DFT results

Calculations on a defect pair of substitutional Ti on the Si site and substitutional Be on the Si site (TiSi–BeSi) in 4H-SiC (4H polytype, charge 0, spin 1, on the hexagonal site of Si and the quasi-cubic site of Si, about Cs symmetry, nucleus: Si with 4 C at 1.86 to 1.90 Å, 1.86 Å from the atom with the most spin, mean of 2 alike) with DD-PBE0 on HSE06 geometries (remark: the isotropic part lacks core polarization) yield a Fermi-contact hyperfine coupling a for silicon-29 of 11.3 MHz and a ²⁹Si anisotropic HFCC A_aniso (A∥ = A_iso + 2A_aniso) of 0.20 MHz.